DFT results

a-InGaZnO4 (cooling rate 270 K/ps), O atom (neighbours Ga at 1.78 Å (which has 4 O), Zn at 1.94 Å (4 O), Zn at 2.00 Å (3 O); 2.73 Å from the defect) at an O vacancy holding one H (charge +1; as H on metal; the missing O was bonded to 1 In, 1 Ga and 2 Zn; nearest metals Zn at 1.6 Å, In at 2.2 Å, Zn at 2.6 Å, Ga at 3.1 Å and In at 3.4 Å) by LAK on r2SCAN geometries (remark: such values missed their lab check; a learned potential made the glass; includes a lasting rearrangement of the glass) => oxygen-17 quadrupolar coupling C_Q 4.12 MHz, asymmetry parameter η of the electric field gradient tensor 0.62